Simulation summary

low-density non-crystalline InGaZnO4 (mass density 5.53 g/cm³), O atom (bonded to 2 In and 2 Ga; 3.30 Å from the defect) at interstitial H (charge -1; as H on metal; nearest metals In at 1.8 Å, In at 2.1 Å, Zn at 2.9 Å, In at 3.4 Å and In at 3.5 Å)
functional: HSE06 on r²SCAN geometries
remark: such values missed their lab check; a learned potential made the glass; usually not the lowest form at this charge
oxygen-17 quadrupolar coupling C_Q: 2.83 MHz

baddeleyite-type HfO2, S_O center, minimum-energy configuration at every charge state
functional: DFT (r2SCAN)
remark: not checked against measurements
(+2/0) level relative to the valence band maximum: 1.23 eV
pressure coefficient of ε(+2/0) − EV: -9 meV/GPa
d[EC − ε(+2/0)]/dP: 15 meV/GPa

a-SiO2 with 4.1 surface OH sites per nm², band of the torsion of OH bonded to Si (one mode per cell) at the reacting site after the step O-H* + O-Hf(C5H5)(NMe2)2* → (O)2Hf(C5H5)(NMe2)* + HNMe2 (earlier: HfCp(NMe2)3 binds at O-H and loses NMe2 as HNMe2), simulation cell of 1.5 nm²
functional: DFT (PBEsol)
remark: not checked against measurements; one small patch, and a learned potential made the glass; the product may have lower forms
IR intensity per cell with the field normal to the surface: 6.2 km/mol

Ru in P63/mmc, free-standing 0.7 nm thick (10-10) film, 6 atomic layers, both faces Ru-terminated and cut 0.78 Å above the next layer
functional: PBEsol on rescaled r²SCAN geometries
remark: this method missed its lab check on elements' work functions
work function: 4.94 eV

diamond cubic Si in Fd-3m, Mn_i center, charge +2, spin 5/2, about Td symmetry, nucleus: Si with 4 Si at 2.35 Å, 4.82 Å from the atom with the most spin, mean of 4 alike
functional: PBEsol on HSE06 geometries
remark: the isotropic part lacks core polarization
Fermi-contact hyperfine coupling a for silicon-29: -1.12 MHz
b(²⁹Si) (A∥ = a + 2b): -0.78 MHz